{"formula": "phosphorus adatom on the (110) surface of molybdenum", "xc": "rev-vdW-DF2", "nearest surface Mo distance from adsorbate P [Å]": 2.38}
{"formula": "Co adatom on a free-standing 1T-PtS2 monolayer containing a single top-layer S vacancy", "xc": "HSE06+rVV10 on r2SCAN+rVV10 geometries", "remark": "the same calculation in r2SCAN+rVV10 missed its lab check", "binding energy at the most stable site, relative to the free atom (positive = bound) [eV]": 3.66, "E_TS (through-sheet penetration, free atom = 0) [eV]": -1.40, "energy at the most stable site relative to an adatom on the pristine sheet [eV]": -1.99, "relative energy of the pass-through transition state (zero: adatom on pristine sheet) [eV]": 0.27}
{"formula": "CH2OH adsorbed on Ru(0001) precovered with 3.9 O per nm²", "case": "1.02 nm² cell", "xc": "rev-vdW-DF2", "nearest surface Ru distance from adsorbate C [Å]": 2.15, "nearest surface Ru distance from adsorbate O [Å]": 2.25, "max. C-H bond length (adsorbate) [Å]": 1.11, "d(C–O) in the adsorbate [Å]": 1.46, "d(O–H) in the adsorbate [Å]": 0.98}
{"formula": "benzotriazole adsorbed on bare θ-TaN(0001), ending in Ta", "case": "adsorbed without dissociation, 1.12/nm²", "xc": "vdW-DF2", "remark": "the same calculation in r2SCAN+rVV10 missed its lab check; the surface is metastable, as it has a lower form", "energy of adsorption, negative when adsorption is favorable [eV]": -2.65}